Simulation summary

Within LAK on r2SCAN geometries, an O atom (bonded to 1 In, 1 Ga and 1 Zn at 1.81 to 2.08 Å) in amorphous InGaZnO4 with a low mass density of 5.24 g cm⁻³ (defect-free, quenched sample 4) (remark: such values missed their lab check; a learned potential made the glass) is found to have a ¹⁷O quadrupolar coupling constant C_Q of 5.80 MHz.
Within r²SCAN, an O atom (bonded to 4 In; 3.92 Å from the defect) at an O vacancy holding one H (charge -1; as H on metal; the missing O was bonded to 2 In and 2 Zn; nearest metals Zn at 1.9 Å, In at 2.1 Å, In at 2.1 Å, Zn at 2.5 Å and In at 3.2 Å) in non-crystalline In–Ga–Zn oxide with [In]:[Ga]:[Zn] = 5:1:6 (remark: such values missed their lab check; a learned potential made the glass; it may ionize in a larger cell; metals trap two of the electrons, and in HSE06 such forms are almost never as stable as charge +1) is found to have a ¹⁷O quadrupolar coupling constant C_Q of -1.67 MHz and a quadrupole asymmetry parameter η of 0.83.
Within r²SCAN, an O atom (bonded to 4 Ga; 3.31 Å from the defect) at interstitial H (charge -1; as H on metal; nearest metals Ga at 1.6 Å, Ga at 2.8 Å, Ga at 2.9 Å, Ga at 3.0 Å and Ga at 3.2 Å) in a-Ga2O3 (remark: such values missed their lab check; a learned potential made the glass; usually not the lowest form at this charge) is found to have a ¹⁷O quadrupolar coupling constant C_Q of 2.72 MHz and a quadrupole asymmetry parameter η of 0.69.
An O atom (bonded to 1 Ga and 3 Zn at 1.81 to 2.08 Å) in gallium zinc oxide (amorphous, 1 Ga per 1 Zn) (defect-free, quenched sample 2) was studied in r2SCAN with semicore states (remark: such values missed their lab check; a learned potential made the glass), where its ¹⁷O quadrupolar coupling constant C_Q equals 3.08 MHz.
Within LAK on r2SCAN geometries, an O atom (bonded to 3 In and 1 Ga; 2.95 Å from the defect) at interstitial H (charge -1; as H on metal; nearest metals In at 1.8 Å, In at 2.2 Å, Ga at 2.6 Å, In at 2.8 Å and In at 3.4 Å) in non-crystalline In–Ga–Zn oxide with [In]:[Ga]:[Zn] = 3:1:1 (remark: such values missed their lab check; a learned potential made the glass; usually not the lowest form at this charge; includes a lasting rearrangement of the glass) is found to have a ¹⁷O quadrupolar coupling constant C_Q of 3.07 MHz.
An O atom (bonded to 2 Ga and 2 Zn; 3.39 Å from the defect) (the lower in coupling of 2 such) at an O vacancy holding one H (charge -1; as H on metal; the missing O was bonded to 2 Ga and 1 Zn; nearest metals Ga at 1.6 Å, Ga at 1.7 Å, Zn at 2.1 Å, Zn at 2.6 Å and Zn at 3.5 Å) in gallium zinc oxide (amorphous, 1 Ga per 2 Zn) was studied in r²SCAN (remark: such values missed their lab check; a learned potential made the glass; metals trap two of the electrons, and in HSE06 such forms are almost never as stable as charge +1), where its ¹⁷O quadrupolar coupling constant C_Q equals -1.89 MHz and its quadrupole asymmetry parameter η equals 0.76.
An O atom (bonded to 2 In and 1 Ga; 2.89 Å from the defect) at an O vacancy (charge +2; the missing O was bonded to 3 In and 1 Ga; nearest metals Ga at 2.2 Å, In at 2.3 Å, In at 2.4 Å, In at 2.5 Å and Zn at 3.2 Å) in non-crystalline In–Ga–Zn oxide with [In]:[Ga]:[Zn] = 3:1:2 was studied in r²SCAN (remark: such values missed their lab check; a learned potential made the glass), where its ¹⁷O quadrupolar coupling constant C_Q equals 3.83 MHz and its quadrupole asymmetry parameter η equals 0.53.
Within LAK on r2SCAN geometries, an O atom (bonded to 2 In and 2 Zn at 2.05 to 2.37 Å) in non-crystalline In–Ga–Zn oxide with [In]:[Ga]:[Zn] = 4:2:3 (defect-free, quenched sample 1) (remark: such values missed their lab check; a learned potential made the glass) is found to have a ¹⁷O quadrupolar coupling constant C_Q of 1.95 MHz.
Within LAK on r2SCAN geometries, an O atom (bonded to 3 In and 1 Zn; 3.33 Å from the defect) at an O vacancy holding one H (charge -1; as H on metal; the missing O was bonded to 3 In and 1 Zn; nearest metals Zn at 1.8 Å, In at 1.8 Å, In at 2.2 Å, Zn at 2.9 Å and In at 3.2 Å) in amorphous In-Zn oxide (In:Zn = 2:1) (remark: such values missed their lab check; a learned potential made the glass; it may ionize in a larger cell; metals trap two of the electrons, and in HSE06 such forms are almost never as stable as charge +1) is found to have a ¹⁷O quadrupolar coupling constant C_Q of 2.24 MHz.
An O atom (bonded to 3 Ga and 1 Zn at 1.95 to 2.21 Å) in gallium zinc oxide (amorphous, 5 Ga per 1 Zn) (defect-free, quenched sample 1) was studied in r²SCAN (remark: such values missed their lab check; a learned potential made the glass), where its ¹⁷O quadrupolar coupling constant C_Q equals 3.26 MHz and its quadrupole asymmetry parameter η equals 0.47.
Within r²SCAN, an O atom (bonded to 3 In at 2.03 to 2.14 Å) in non-crystalline In–Ga–Zn oxide with [In]:[Ga]:[Zn] = 10:1:1 (defect-free, quenched sample 3) (remark: such values missed their lab check; a learned potential made the glass) is found to have a ¹⁷O quadrupolar coupling constant C_Q of 3.70 MHz and a quadrupole asymmetry parameter η of 0.88.
Within r²SCAN, an O atom (bonded to 1 In and 2 Ga at 1.84 to 2.17 Å) (the lower in coupling of 2 such) in indium gallium oxide (amorphous, 1 In per 2 Ga) (defect-free, quenched sample 1) (remark: such values missed their lab check; a learned potential made the glass) is found to have a ¹⁷O quadrupolar coupling constant C_Q of -5.67 MHz and a quadrupole asymmetry parameter η of 0.72.